DFT results

Calculations on a surface Si atom (bonded to 4 Ni and Si, and to O of the adsorbate; level with the adsorbate-free surface's top heavy atom) beside intact adsorbed dicobalt hexacarbonyl tert-butylacetylene on clean NiSi(010) slab (Miller indices referred to the Pnma cell with b shortest) (coverage 0.44 per nm²) with PBEsol ΔSCF on r2SCAN+rVV10 geometries (remark: its lab check passed, but had no case like this; the thin slab distorts; the surface is metastable, as it has a lower form; partly dissociated, with a bond stretched by over 18%; a bond of the surface opens) yield an EB(Si 2p3/2) (EF = 0, calibrated to one experimental line) of 100.07 eV and a Si 2p3/2 CLS relative to the substrate component of 0.30 eV.
With PBEsol ΔSCF on r2SCAN+rVV10 geometries, we obtain for a surface Si atom (bonded to 2 Si and 4 Ti, and to S of the adsorbate; level with the adsorbate-free surface's top heavy atom) beside intact adsorbed SO2 on TiSi2(001) (Strukturbericht C54, clean surface) (coverage 0.64 per nm²) (remark: its lab check passed, but had no case like this; the thin slab distorts; the surface is metastable, as it has a lower form; at best metastable, as a reacted form is lower) an EB(Si 2p3/2) (EF = 0, calibrated to one experimental line) of 99.55 eV and a Si 2p3/2 CLS relative to the substrate component of 0.39 eV.
Calculations on a Si atom (in Cl3Si; bonded to 3 Cl, and to Ge of the surface; one of 2 alike) of the adsorbed product of the step Si2Cl6 → SiCl3* + SiCl3* (SiCl3 = trichlorosilyl) on bare Ge(100) p(2×2) surface with tilted dimers (coverage 0.78 per nm²) with PBEsol ΔSCF on r2SCAN+rVV10 geometries (remark: its lab check passed, but had no case like this; the product may have lower forms) yield an EB(Si 2p3/2) (adsorbate-free surface E_vac = 0, calibrated to one experimental line) of 106.77 eV.
Calculations on a surface Si atom (bonded to 3 N, and to O of the adsorbate; 0.3 Å above the adsorbate-free surface's top heavy atom) beside intact adsorbed EtOH on bare β-Si3N4(10-10) (coverage 0.76 per nm²) with HSE06 ΔSCF on r2SCAN+rVV10 geometries (remark: its lab check passed, but had no case like this; a bond of the surface opens) yield an EB(Si 2p3/2) (adsorbate-free surface E_vac = 0, calibrated to one experimental line) of 108.47 eV and a Si 2p3/2 CLS relative to the substrate component of 1.03 eV.
With PBEsol ΔSCF on r2SCAN+rVV10 geometries, we obtain for a Si atom (in C4H12NSi; bonded to 2 H and N, and to O of the surface) of the adsorbed product of the step O-H* + SiH2(NEt2)2 → O-SiH2(NEt2)* + HNEt2 on hydroxylated anatase TiO2(001) surface (4.7 terminal OH/nm²) (coverage 0.78 per nm²) (remark: its lab check passed, but had no case like this; the real surface's full reconstruction is left out; the product may have lower forms) an EB(Si 2p3/2) (adsorbate-free surface E_vac = 0, calibrated to one experimental line) of 106.20 eV.
Calculations on a surface Si atom (bonded to F and 3 O, and to N of the adsorbate; 1.2 Å below the adsorbate-free surface's top heavy atom) beside reacted Zr(NMe2)4 (split into C6H18FN3Zr (with F from the slab, on O and Si) and C2H6N (on Si)) on SiO2(101) (α-cristobalite, 4.9 F nm⁻²) (coverage 0.61 per nm²) with PBEsol ΔSCF on r2SCAN+rVV10 geometries (remark: its lab check passed, but had no case like this; other products may be lower) yield an EB(Si 2p3/2) (adsorbate-free surface E_vac = 0, calibrated to one experimental line) of 109.16 eV and a Si 2p3/2 CLS relative to the substrate component of -0.35 eV.
Calculations on a surface Si atom (bonded to 3 C, and to N of the adsorbate; 0.1 Å below the adsorbate-free surface's top heavy atom) beside intact adsorbed aniline on 4H-SiC slab with a bare (11-20) face (coverage 0.93 per nm²) with HSE06 ΔSCF on r2SCAN+rVV10 geometries yield an EB(Si 2p3/2) (adsorbate-free surface E_vac = 0, calibrated to one experimental line) of 105.58 eV and a Si 2p3/2 CLS relative to the substrate component of 0.01 eV.
Calculations on a Si atom (in SiH; bonded to H, and to 3 Co of the surface) of the adsorbed product of the step SiH2* → SiH* + H* (earlier: SiH4 dissociates at its bond to H, then the fragment gives H to the face) on clean Co(0001) surface (coverage 1.19 per nm²) with r2SCAN ΔSCF on r2SCAN+rVV10 geometries (remark: its lab check passed, but had no case like this; the product may have lower forms) yield an EB(Si 2p3/2) (EF = 0, calibrated to one experimental line) of 99.05 eV.